DFT results

Crystal	Space group	System	Theory	Result
tetragonal zirconium germanate (ZrGeO₄)	I4₁/a, #88	+3% (001) biaxial strain	GGA-PBEsol	static dielectric constant 20.2
monoclinic Zn-Sc-Pd compound Zn₂ScPd₂	C2/m, #12	using the Mg₂ScPd₂ cell parameters	HSE	lowest optical phonon at the zone centre (negative if imaginary) 41.43 cm⁻¹
monoclinic BaSrMgB₂S₆	Cm, #8	+1% (100) biaxial strain	r²SCAN+D3(BJ)-ATM	mean electronic relative permittivity 4.646; long-wavelength refractive index (mean over directions) 2.156
Pt2Ga2Al	P-3m1	-	GGA-PBEsol	resistivity times mean free path, ρλ (in the basal plane) 14.39 10⁻¹⁶ Ω m²; resistivity times mean free path, ρλ (along c) 22.50 10⁻¹⁶ Ω m²; Poisson's ratio (Hill average) 0.342; longitudinal speed of sound in a polycrystal 4.479 km/s; transverse speed of sound in a polycrystal 2.193 km/s; elastic Debye temperature 290.6 K
In2Ga2TeSe2S	Cm	-	r²SCAN+rVV10	mean electron effective mass 0.18 m_e
rhombohedral ZnIn₄Sb₄S	R3m, #160	-	GGA-PBEsol	lowest optical phonon at the zone centre (negative if imaginary) 20.34 cm⁻¹
tetragonal Cu-In compound Cu₃In	I4/mmm, #139	-	r²SCAN	density 9.176 g/cm³; mean distance to the nearest neighbour 2.670 Å; lattice constant a 3.884 Å; lattice constant c 7.328 Å; mean distance from the In site to its 12 nearest neighbours 2.695 Å
Zr4AlC2Sb	P-6m2	-	GGA-PBEsol	volume 17.2 Å³/atom